Calculations on Ge4LaNi9 (I4/mcm) with r2SCAN yield an energy width ΔE of the hyperbolic window of 0.00 eV and an absorptive part ε2 of the interband dielectric function averaged from 800 to 2500 nm of 42.